DFT results

crystal & symmetry & case & method & remark & result \\
\hline
PbPtO3 & Cmcm & - & GLLB-SC & - & calculated Eg 0.8 eV \\
Al7P2AsSb4 & R3m & - & PET-OMAD-S (machine-learned potential) & - & elastic stiffness constant C44 26.81 GPa; isotropic Poisson ratio (VRH) 0.285; Vickers hardness predicted by an empirical model 4.474 GPa; speed of sound (longitudinal, polycrystalline) 5.107 km s⁻¹; transverse elastic wave velocity in the polycrystal 2.801 km s⁻¹; elastic-constant Debye temperature TD 315.8 K \\
ScCr5 & C2/m & - & r²SCAN & - & E_f 0.5 eV/atom \\
Cs2NaFeBr6 & Fm-3m & - & GGA-PBEsol & not the ground state; without LO-TO splitting & highest Γ-point phonon frequency 178 cm^-1 \\
CaIn2I4 & C2/m & - & WC & doubtful: it includes the strain energy of another functional's geometry & E_f -1.1 eV/atom \\
CaCoGe & C2/m & at 6 GPa & HSE & - & density of electronic states g(E) within roughly 0.2 eV on either side of the Fermi level 0.066 states/eV per atom; G_Hill 43.91 GPa; isotropic Young's modulus in the Voigt–Reuss–Hill (VRH) scheme 109.7 GPa; enthalpy difference with respect to the P4/nmm structure 122.9 meV per atom; isotropic Poisson ratio (VRH) 0.248; speed of sound (longitudinal, polycrystalline) 4.989 km s⁻¹ \\
ordered Zn0.8Hg0.2S0.8Te0.2 & Cm & - & GGA-PBEsol & - & conduction-band effective mass 0.10 m0 \\
SnSiO4 & F-43m & - & r²SCAN & without LO-TO splitting & highest Γ-point phonon frequency 1108 cm^-1 \\
Ba2CoPtN & P4/mmm & at the lattice parameters of Ca2CoPtN & r²SCAN & doubtful & magnetic moment per atom 0.0 μ_B/atom \\
TaMoNiAl & F-43m & - & SevenNet-0 (machine-learned potential) & - & G_Hill 31.94 GPa; isotropic Young's modulus in the Voigt–Reuss–Hill (VRH) scheme 90.96 GPa; elastic stiffness constant C11 222.6 GPa; elastic stiffness constant C12 187.4 GPa; elastic stiffness constant C44 47.55 GPa; isotropic Poisson ratio (VRH) 0.424 \\
C6H2Br2N2O & P212121 & under 4 GPa & r2SCAN+D3(BJ) & without LO-TO splitting & highest Γ-point phonon frequency 3243 cm^-1 \\
Ru7Pt & Fmm2 & ε_[010] = -1%, uniaxial & r²SCAN & - & calculated Eg 0.0 eV \\